compound	space group	system	method	WF [eV]
Pd5Zn2	I4/mmm	(107) surface	DFT (LDA)	5.31
CoNi2Si6	P-3m1	(10-13) surface, no spin	DFT (r2SCAN)	4.95
Ca3 O1 Sb1(210) surface	Pm$\bar{3}$m	-	DFT (r2SCAN)	3.00
NbBe2C2	P-3m1	(01-12) surface	DFT (r2SCAN)	4.01